HSE06 ΔSCF on r²SCAN+rVV10 geometries predicts that an O atom (bonded to H and O; donating an H bond to O) of intact adsorbed H2O2 on bare monoclinic HfO2(-111) (coverage 0.76 per nm²) (remark: not checked against measurements; at best metastable, as a reacted form is lower; less sure, as electrons probably drifted into a level that the hole pulls down) has an O 1s CLS vs. gaseous H₂O₂ (O site bonded to H and O) of -2.60 eV.
PBEsol ΔSCF on r²SCAN+rVV10 geometries gives an O atom (in CHO2; bonded to C, and to 2 La of the surface; accepting an H bond from O) of the adsorbed product of the step OH* + HCOOH → O2CH* + H2O on hydroxylated (0001) slab of hexagonal La₂O₃ (OH coverage: 10.0 nm⁻²) (adsorbate coverage of 0.83 per nm²) (remark: not checked against measurements; one of several forms of this termination; the surface is metastable, as it has a lower form; the product may have lower forms; a little less sure, as it converged slowly) an O 1s binding energy minus that of O bonded to C in gaseous HCOOH of -3.06 eV.
PBEsol ΔSCF on HSE06 geometries gives an O atom (bonded to 3 Si at 1.79 to 1.84 Å; 0.3 Å from the defect's centre; 1.0 Å into the 4H-SiC from the interface) at a C vacancy (charge +2; 0.8 Å into the 4H-SiC from the interface) in a stack of SiO₂ on (112̄0)-oriented SiC (4H polytype) (remark: atoms' shifts narrowly missed their lab check; one small model of the interface; atoms move off their sites; includes this model's interface dipole) an O 1s core-level shift with respect to the mean binding energy in the interior of a-SiO₂ without the defect of 1.67 eV, an initial-state component of the O 1s binding-energy shift, referenced to the average peak position inside the pristine a-SiO₂ of 3.06 eV and an O 1s CLS, screening part (ref. mean line inside defect-free a-SiO₂) of -1.39 eV.
HSE06 ΔSCF on r²SCAN geometries gives a hafnium dopant on a zirconium site neighboring an interstitial hydrogen atom in baddeleyite (zirconium oxide) (charge -1, atom: O with 1 Hf at 2.09 Å and 3 Zr at 2.14 to 2.32 Å, 2.1 Å from the defect) (remark: such values missed their lab check) an O 1s core-level shift relative to the same site in the perfect crystal of -0.52 eV and an O 1s XPS chemical shift vs. the mean of all oxygen sites in the defect-free crystal of -0.27 eV.
r²SCAN ΔSCF on r²SCAN+rVV10 geometries gives an O atom (in CHCoO2; bonded to C and Co; one of 2 alike) of the adsorbed product of the step O-Co(C5H5)* + HCOOH → O-Co(O2CH)* + CpH (earlier: CoCp2 binds at O-H and loses Cp as CpH) on α-cristobalite SiO₂(101) with 4.9 Q³ silanols/nm² (adsorbate coverage of 0.61 per nm²) (remark: not checked against measurements; the product may have lower forms) an O 1s binding energy minus that of O bonded to C in gaseous HCOOH of -0.77 eV, an initial-state term of ΔE_B(O 1s) relative to O attached to C in HCOOH gas of 0.63 eV and an O 1s BE shift due to final-state effects, referenced to O bound to C in HCOOH vapor of -1.40 eV.